DFT results

We ran HSE06-D3(BJ)//r²SCAN+rVV10 on the etch step (*O)3Si(OCH3) + HF(g) + H2O(g) → (*O)2SiF(OCH3) + *OH + H2O(g) (HF breaking the Si-O back bond, with H2O as the proton's relay) on single-silanol-terminated (101) surface of α-cristobalite SiO₂ with a hydroxyl density of 4.9 nm⁻² (1.63 nm² cell) (remark: not checked against measurements) and found that its combined adsorption energy E_ads of both molecules in the pre-reaction complex (negative if favourable) is -1.37 eV, its E_rxn (non-interacting products minus non-interacting reactants) is 0.39 eV and its reaction energy from separated reactants to separated products at the most favorable site found is -0.38 eV.